Simulation summary

crystal & functional & change in zero-point energy upon adsorption [eV] & net adsorbate charge (Bader partitioning of the electron density) [e] & Δφ on adsorption at 1.32 nm² per adsorbate [eV] & highest harmonic vibrational frequency of the adsorbate [cm⁻¹] \\
\hline
Ni(EtCp)2 adsorbed on Ni(111) & rev-vdW-DF2 & -0.05 & 0.04 & -1.38 & 3154 \\